* RbCsSc2Se4 [No. 187]: PET-MAD-S 1.6 (machine-learned potential) min. optical phonon freq. at Γ (imag. as negative) 41.29 cm^-1